With DD-RSH-CAM, we obtain for Pb₃SnO₆ (R-3) a theoretical minimum direct band gap of 2.708 eV.